Calculated properties

| compound | space group | system | theory | remark | result |
|---|---|---|---|---|---|
| gaseous Ta(NtBu)(NEt2)⁺ | - | doublet, rearranged, cation of: (tert-butylimido)(diethylamido)tantalum | ωB97X-D3(BJ) | - | shortest Ta-N distance 1.730 Å |
| gaseous Ta(NEtMe)5 | - | - | PBE0-D3(BJ) | - | shortest Ta-N distance (centre to ligand) 1.977 Å; longest Ta-N distance (centre to ligand) 2.040 Å; intrinsic atomic orbital charge on the central Ta 1.52 e; Bader charge on the central Ta 2.68 e |
| gaseous Ta(NMe2)5⁺ | - | doublet, cation of: pentakis(dimethylamido)tantalum (PDMAT) | ωB97X-D3(BJ) | - | shortest Ta-N distance (center to ligand) 1.965 Å; longest Ta-N distance (center to ligand) 2.323 Å; smallest N-Ta-N angle 79 degrees; largest N-Ta-N angle 172 degrees |
| TaN | P-6m2, No. 187 | WC prototype, [10-11] tensile loading, all other stresses zero | DFT (r2SCAN) | - | shortest Ta-N distance (among the unstrained crystal's neighbours, at the highest stress) 2.19 Å; longest Ta-N distance (among the unstrained crystal's neighbours, at the highest stress) 2.58 Å |
| gaseous Ta(NtBu)(NEt2)⁻ | - | doublet, anion of: (tert-butylimido)(diethylamido)tantalum | ωB97X-D3(BJ) | - | shortest Ta-N distance (center to ligand) 1.800 Å; longest Ta-N distance (center to ligand) 2.060 Å; N-Ta-N angle 134 degrees |
| gaseous Ta(NMe2)5 | - | - | PBE0-D3(BJ) | - | shortest Ta-N distance (centre to ligand) 1.980 Å; longest Ta-N distance (centre to ligand) 2.039 Å; intrinsic atomic orbital charge on the central Ta 1.53 e; Bader charge on the central Ta 2.69 e |
| gaseous Ta(N(CH3)2)5 | - | - | PBE0-D3(BJ) | - | shortest Ta-N distance (centre to ligand) 1.980 Å; longest Ta-N distance (centre to ligand) 2.039 Å; intrinsic atomic orbital charge on the central Ta 1.53 e; Bader charge on the central Ta 2.69 e |
| gaseous Ta(NEtMe)2⁺ | - | triplet, rearranged, cation of: bis(ethylmethylamido)tantalum | ωB97X-D3(BJ) | a ground state's spin is unsure | shortest Ta-N distance 1.931 Å |
| gaseous Ta(NH2)5 | - | - | PBE0-D3(BJ) | - | shortest Ta-N distance (centre to ligand) 1.975 Å; longest Ta-N distance (centre to ligand) 2.024 Å; intrinsic atomic orbital charge on the central Ta 1.66 e; Bader charge on the central Ta 2.81 e |